DFT results

- alpha-SnS(110) surface in #62, 3.8 Å film: PBE0@PBE VBM depth below vacuum 6.01 eV [experiment: SnS (Pnma): ionisation energy 4.71 eV (single crystal, 300 K, XPS)]
- θ-Al₂O₃(100) surface, 11.6 Å film: MS2 VBM depth below vacuum 7.04 eV